Task: estimate the PBEsol result for the band of the bend of SiH bonded to three Si (2 modes per cell) at the reacting site after the step SiH4(g) → SiH3* + H* (at neighbouring atoms of two dimers in one row (bare Si and bare Ge)) on clean Si(001)-2×1 (2.4 nm² cell) (remark: not checked against measurements; the product may have lower forms).
Answer: IR band intensity per simulation cell (electric field along the surface normal) 0.1 km/mol

Task: estimate the r2SCAN result for a Ga atom (bonded to 4 O; 3.50 Å from the defect) at an O vacancy holding one H (charge -1; as H on metal; the missing O was bonded to 2 Ga and 1 Zn; nearest metals Ga at 1.8 Å, Ga at 1.9 Å, Zn at 2.4 Å, Zn at 3.1 Å and Zn at 3.3 Å) in low-density non-crystalline InGaZnO4 (mass density 5.24 g/cm³) (remark: such values missed their lab check; a learned potential made the glass; metals trap two of the electrons, and in HSE06 such forms are almost never as stable as charge +1).
Answer: ⁷¹Ga C_Q -8.7 MHz and asymmetry η_Q of the quadrupole coupling tensor 0.74

Task: estimate the r²SCAN ΔSCF result for the nearest metal to an H on metal at interstitial H (charge -1) in amorphous In-Ga oxide (In:Ga = 3:1) (remark: not checked against measurements; a learned potential made the glass; without the cell's charged background, about 0.2 eV higher per unit of positive charge; some sites aren't minima in HSE06; some sites include a lasting rearrangement of the glass; most sites probably have a lower form).
Answer: mean In 3d core-level binding-energy shift over 13 In sites (relative to the In mean in the defect-free film) -0.28 eV, minimum In 3d core-level binding-energy shift over 13 In sites (relative to the In mean in the defect-free film) -0.56 eV, In 3d core-level shift (CLS) from the mean In 3d BE of the defect-free film, maximum across the 13 sites that are In 0.12 eV, ΔE_B(In 3d) averaged over the 4 sites with a first coordination shell of 4 O and 1 H, measured from the mean In value in the film without defects -0.02 eV and ΔE_B(In 3d) averaged over the 8 sites with a first coordination shell of 5 O and 1 H, measured from the mean In value in the film without defects -0.41 eV

Q: What does RPBE//r²SCAN+rVV10 give for the reaction O-SiH2I* + NH2 → O-SiHI* + NH3 (hydrogen abstraction by a radical; following O-H* + SiH2I2 → O-SiH2I* + HI; the grafted Si is bonded to one O of the surface) on (101) face of α-cristobalite (SiO2) bearing 4.9 single silanols (≡Si–OH) per square nanometre (computational cell spanning 1.63 nm^2) (remark: not checked against measurements; depends by tenths of an eV on whether the radical is hydrogen-bonded; depends on whether the radical takes a hydrogen bond)?
A: The E_a (from the adsorbed state) is 0.02 eV, the ΔE_TS (vs. separated reactants) is -0.29 eV, the E(TS) − E(adsorbed products) is 1.07 eV and the overall barrier E_b (biggest climb from any state to a downstream state, up to and including desorption) is 0.32 eV.

Q: What does HSE06 give for Ru incorporated on the Hf sublattice (RuHf) in monoclinic HfO2 (P21/c) (remark: less sure for a partly filled d or f shell; the host's gap may be too narrow)?
A: The transition level ε(2+/+) measured from the VBM is 0.48 eV, the transition level ε(2+/+) measured down from the CBM is 5.20 eV, the transition level ε(+/0) measured from the VBM is 1.77 eV, the donor ionization energy (+/0) is 3.91 eV, the acceptor ionization energy (0/-) is 2.72 eV and the transition level ε(0/-) measured down from the CBM is 2.96 eV.

Task: estimate the r²SCAN + SOC result for AuAl (P21/m) (relaxed using the r2SCAN functional, b the shortest axis and c the longest).
Answer: Fermi velocity averaged over the Fermi surface 11.3 ×10⁵ m/s

Q: What does optB88-vdW//rev-vdW-DF2 give for an adlayer of N(CH3)3 on Ru(0001) (1.02 nm² cell) (remark: at best metastable in rev-vdW-DF2)?
A: The ΔE_ads per adsorbate (mean, 3.9 nm^-2, negative = exothermic) is -0.77 eV.

Q: What does B2GP-PLYP-D3(BJ)//ωB97X-D3(BJ) give for the gas-phase dissociative ionization e⁻ + Rh(NH2)(chd) → Rh(chd)⁺ + NH2 + 2 e⁻ (chd: 1,3-cyclohexadiene) (remark: not checked against measurements)?
A: The minimum energy thermochemically required for the reaction at 0 K is 9.38 eV.

Task: estimate the B2GP-PLYP-D3(BJ)//ωB97X-D3(BJ) result for gaseous GaCl(NEtMe) (name: chloro(ethylmethylamido)gallium) (remark: not checked against measurements).
Answer: vertical IE 8.18 eV, electron affinity (vertical) 1.53 eV, adiabatic electron affinity 2.29 eV and anion vertical electron detachment energy (VEDE) 2.86 eV

Q: What does HSE06 on r²SCAN geometries give for an O atom (neighbours Zn at 1.93 Å (which has 4 O), Zn at 1.95 Å (3 O), Zn at 1.95 Å (3 O), In at 2.22 Å (5 O); 2.48 Å from the defect) at an O vacancy (charge +1; the missing O was bonded to 1 In and 3 Zn; nearest metals Zn at 2.0 Å, Zn at 2.2 Å, In at 2.4 Å, Zn at 2.8 Å and Zn at 3.4 Å) in amorphous indium-zinc oxide (1:3 In:Zn) (remark: a learned potential made the glass; it may ionize in a larger cell; this form is never the stable one in HSE06)?
A: The s-projected atomic spin population (PAW sphere) is 0.010 electrons and the p-orbital spin population in the atom's PAW sphere is 0.053 electrons.

Q: What does r²SCAN-D4//ωB97X-D3(BJ) give for gaseous Ru(acac)⁺ (triplet, cation of: (acetylacetonato)ruthenium) (remark: the singlet is spin-contaminated, so the true gap is probably about twice this)?
A: The electronic energy difference (singlet minus triplet) is 0.32 eV.

Task: estimate the ωB97M-V/SMD//B3LYP-D4 result for the third transition state in the aqueous cleavage of the Si-N bond of Si(OSiH3)3-NHSiH3 (a cluster model of silicon oxynitride) by water (3 further explicit waters, in pure water, associative path; at this point: H transfer).
Answer: Si-N Wiberg bond order (bond to the leaving group) 0.61, IAO partial charge of the central Si 1.82 e and q_IAO(leaving N) -1.08 e